| compound | case | functional | remark | common logarithm of an upper bound on the second-order rate coefficient in cm³ molecule⁻¹ s⁻¹ at 100 °C in the infinite-pressure limit | common logarithm of an upper bound on the second-order rate coefficient in cm³ molecule⁻¹ s⁻¹ at 200 °C in the infinite-pressure limit | common logarithm of an upper bound on the second-order rate coefficient in cm³ molecule⁻¹ s⁻¹ at 300 °C in the infinite-pressure limit | common logarithm of an upper bound on the second-order rate coefficient in cm³ molecule⁻¹ s⁻¹ at 400 °C in the infinite-pressure limit |
|---|---|---|---|---|---|---|---|
| the gas-phase protolysis Co(acac)2 + CH3CH(CH3)OH → Co(CH3CH(CH3)O)(acac) + Hacac | Hacac: acetylacetone (enol), acac: acetylacetonate | collision-limit rate theory on PW6B95-D3(BJ)//ωB97X-D3(BJ) | the same calculation in ωB97M-V missed its lab check on rates; no saddle was found, and the real rate may be far lower | -24.3 | -20.9 | -18.6 | -17.0 |